Simulation summary

## TaMoN in P4/nmm, Sn substituting for Ta, 1 in 8
optB88-vdW results
remark: doubtful: it includes the strain energy of another functional's geometry
substitution energy: 4.53 eV

## Zr10IrSb5 in C2, Sc substituting for Zr (site 4 of 6), 1 in 20
r2SCAN+SOC results
remark: doubtful: it includes the strain energy of another functional's geometry
substitution energy: -0.13 eV

## Y₈ZnAl₂ in P1̄, strontium replacing yttrium (next to 2 Al, 10 Y and 1 Zn), 1 in 24
HSE06 hybrid DFT results
remark: doubtful: it includes the strain energy of another functional's geometry
substitution energy: 0.75 eV

## LaIr₄Se₈ in R3̄m, phosphorus replacing selenium (site 1 of 2), 1 in 16
optB88-vdW results
remark: doubtful: it includes the strain energy of another functional's geometry
substitution energy: 0.04 eV

## MgCdZn₂S₄ in I4̄2m, copper replacing zinc, 1 in 8
MACE-MPA-0 (machine-learned potential) results
substitution energy: 1.39 eV

## TaIrSi in Pnma, antimony replacing silicon, 1 in 8
vdW-DF-C09 results
remark: doubtful: it includes the strain energy of another functional's geometry
substitution energy: 3.18 eV

## Sr₆NbO₈ in I4/mmm, nitrogen replacing oxygen (6-fold site), 1 in 16
DFT (PBEsol) results
substitution energy: 3.23 eV

## CaMgYZn in F4̄3m, aluminum replacing zinc, 1 in 8
SevenNet-0 (machine-learned potential) results
substitution energy: -0.18 eV

## Pt₂Al₃ in P3̄m1, lithium replacing platinum, 1 in 12
r2SCAN meta-GGA results
substitution energy: 2.52 eV

## Y₆MoO₁₂ in R3̄, hafnium replacing yttrium, 1 in 12
DFT (PBEsol) results
remark: doubtful: two programs disagree under PBEsol
substitution energy: 0.14 eV

## SnSi₇Ge₈ in P4̄m2, lead replacing silicon (site 3 of 4), 1 in 14
DFT (PBEsol) results
substitution energy: 0.91 eV

## Ti₃O₄ in I4/mmm, nitrogen replacing oxygen (4-fold site), 1 in 20
DFT (PBEsol) results
substitution energy: 2.20 eV

## TiNb₃ in Fm3̄m, zirconium replacing titanium, 1 in 8
r2SCAN meta-GGA results
substitution energy: 0.20 eV

## TaNb₂AlB₈ in P6/mmm, titanium replacing tantalum, 1 in 4
AM05 results
remark: doubtful: it includes the strain energy of another functional's geometry
substitution energy: -1.42 eV

## Ti₃AlN₂ MAX phase, bismuth replacing titanium (6-fold site), 1 in 24
r2SCAN+rVV10 results
substitution energy: 10.41 eV

## YB₆ in Pm3̄m, tin replacing yttrium, 1 in 8
TM results
remark: doubtful: it includes the strain energy of another functional's geometry
substitution energy: 4.41 eV